Simulation summary

r2SCAN meta-GGA predicts that a Cl interstitial defect (Cl$_{i}$) in platinum dialuminide (PtAl$_2$) [Fm$\bar{3}$m] (another low site, Cl next to 2 Al and 2 Pt, host Al displaced off the lattice sites, 1.57 Å from the nearest ideal Al site) has a minimum Cl-Al distance of 2.26 angstrom and a minimum Cl-Pt distance of 2.36 angstrom.

r2SCAN meta-GGA gives the Cl_Ni defect at the Σ9 (221)[1$\bar{1}$0] symmetric tilt GB in CsCl-type NiAl (4.06 solute atoms per nm²) (remark: a lower structure may exist; the solute changed the boundary's structure) a shortest Cl–Al interatomic distance of 2.45 angstrom, a shortest Cl–Ni interatomic distance of 2.57 angstrom, a Q$_{Bader}$ of solute Cl of -0.98 e and a normal expansion relative to the clean grain boundary of 0.83 angstrom.

r2SCAN meta-GGA gives diffusion of interstitial Cl in Ru$_2$Al$_3$ [I4/mmm] (at the highest saddle for diffusion within the (001) plane, Cl next to 5 Al and 1 Ru, host Ru displaced off the lattice sites) a minimum Cl-Al distance of 2.08 angstrom, a minimum Cl-Ru distance of 2.16 angstrom, a distance from Cl to the nearest ideal Ru lattice site (vacant) of 1.34 angstrom and a jump length λ of the chlorine atom of 1.17 angstrom.

r2SCAN meta-GGA predicts that Cl bound to the Sc vacancy in ScAl [Pm$\bar{3}$m] (Cl next to 1 Al and 4 Sc, one Al atom moved from its own site to a site of Sc) has a minimum Cl-Al distance of 2.43 angstrom, a minimum Cl-Sc distance of 2.48 angstrom and a distance from Cl to the nearest ideal Al lattice site (vacant) of 1.21 angstrom.

r2SCAN meta-GGA predicts that Cl bound to the Co vacancy in cobalt monoaluminide (CoAl) [Pm$\bar{3}$m] (Cl next to 8 Al and 5 Co) (remark: run without spin, though r2SCAN would give the crystal moments) has a minimum Cl-Al distance of 2.38 angstrom, a minimum Cl-Co distance of 2.41 angstrom and a distance from Cl to the nearest ideal Co lattice site (vacant) of 0.42 angstrom.

r2SCAN meta-GGA predicts that θ-CuAl$_2$ symmetric tilt grain boundary (112)[1$\bar{1}$0] with substitutional Cl on Al sites (1.21 solute atoms per nm²) (remark: may include another fault beside the boundary; a lower structure may exist) has a shortest Cl–Al interatomic distance of 2.31 angstrom and a normal expansion relative to the clean grain boundary of 0.11 angstrom.

r2SCAN meta-GGA gives diffusion of interstitial Cl in IrAl [Pm$\bar{3}$m] (at the highest saddle for diffusion in three dimensions, Cl next to 4 Al and 2 Ir) (remark: the real crystal is probably full of vacancies, unlike this ideal one) a minimum Cl-Al distance of 2.08 angstrom, a minimum Cl-Ir distance of 2.13 angstrom, a distance from Cl to the nearest ideal Ir lattice site of 1.57 angstrom and a jump length λ of the chlorine atom of 1.05 angstrom.

r2SCAN meta-GGA gives Cl substituting for Al at the Σ5 (310)[001] symmetric tilt grain boundary in L12 Al$_3$Sc (0.95 solute atoms per nm²) a shortest Cl–Al interatomic distance of 2.24 angstrom, a shortest Cl–Sc interatomic distance of 2.58 angstrom and a normal expansion relative to the clean grain boundary of 0.06 angstrom.